diamond cubic silicon (Fd-3m, cubic), Sc_i defect, charge +1, spin 1, about C3v symmetry, nucleus: Sc with 10 Si at 2.50 to 2.82 Å, part of the defect and with the most spin / PBEsol on HSE06 geometries (remark: the ground state is unsure) / atomic spin population (Voronoi partitioning): 0.367 electrons